When a V_{O}⁰ center (site 1 of 2) in HfY₂MgO₆ in R3 (40-atom cell) is calculated with r2SCAN, the average outward movement of the atoms coordinating the defect site is 0.021 Å and the largest displacement magnitude among host-lattice atoms is 0.052 Å.
We ran HSE06 on a V_{Hf}⁰ center in HfY₂O₅ in C2/c (32-atom cell) (remark: doubtful: the cell, or its vacuum, may be too small for this result) and found that its average outward movement of the atoms coordinating the defect site is 0.228 Å and its largest displacement magnitude among host-lattice atoms is 1.096 Å.
When a neutral Cd vacancy (site 2 of 3) in Cd5STe4 in I-4m2 (30-atom cell) is calculated with r2SCAN, the average outward movement of the atoms coordinating the defect site is -0.256 Å and the largest displacement magnitude among host-lattice atoms is 0.269 Å.
When a V_{Te}⁰ center (site 2 of 2) in ordered ZnS₀.₅Te₀.₅ in R3m (32-atom cell) is calculated with r2SCAN, the average outward movement of the atoms coordinating the defect site is -0.322 Å and the largest displacement magnitude among host-lattice atoms is 0.592 Å.
When a Rh_{Hf}⁰ center in In₃Rh₂Hf₃ in P31m (48-atom cell) is calculated with r2SCAN, the average outward movement of the atoms coordinating the defect site is -0.065 Å and the largest displacement magnitude among host-lattice atoms is 0.243 Å.
When a Co_{Fe}⁰ center (site 1 of 2) in NiCoFeB₃ in Pm (48-atom cell) is calculated with PBEsol, the average outward movement of the atoms coordinating the defect site is 0.003 Å and the largest displacement magnitude among host-lattice atoms is 0.018 Å.
We ran r²SCAN+rVV10 on a V_{Sn}⁰ center (site 1 of 2) in Pt₂Sn₂TiSe₁₀ in P3m1 (45-atom cell) and found that its average outward movement of the atoms coordinating the defect site is -0.274 Å and its largest displacement magnitude among host-lattice atoms is 2.037 Å.
When a V_{Mo}⁰ center in Mo₂ZnMgN₄ in P3̄m1 (32-atom cell) is calculated with r2SCAN, the average outward movement of the atoms coordinating the defect site is 0.112 Å and the largest displacement magnitude among host-lattice atoms is 1.270 Å.